Simulation summary

compound & space group & system & theory & remark & result \\
\hline
HgMgSeTe & No. 160 & P replacing Se, 1 out of 7 & GGA-PBEsol & - & substitutional energy 1.77 eV \\
Ge₃N₈Si₂Sn & No. 6 & neutral N vacancy defect (site 8 of 8), 28-atom host supercell & HSE & doubtful & theoretical widest band gap in the vicinity of the Fermi level 1.721 eV; total magnetic moment per cell 0.033 Bohr magnetons; maximum site-projected spin moment 0.003 Bohr magnetons \\
GeSiTi & No. 22 & - & r²SCAN & - & DOS within ~0.2 eV of E_F 0.337 states/eV per atom \\
Cd₂Te₃Zn (112̄0) surface & No. 156 & slab thickness = 4.6 Å & HSE06@PBE & - & electron affinity (EA) 3.18 eV \\
Nb₂O₈ScY & No. 3 & - & r²SCAN & - & harmonic average of the effective mass of holes over crystal directions 1.909 m_e \\
ScAlO3 & R3c & - & rigid-ion Morse (force field) & without LO-TO splitting & ω_max(Γ) 827 1/cm \\
lautite (AsCuS) & No. 62 & (100) facet, slab thickness = 5.6 Å & r²SCAN & - & theoretical band gap E_g 0.49 eV \\
Ag₂BiInLi₄ & No. 160 & neutral antisite Bi on the Li sublattice (site 4 of 4), vs. pure elements, 32 atoms/cell & PET-OMat-S (machine-learned potential) & - & formation energy 1.19 eV \\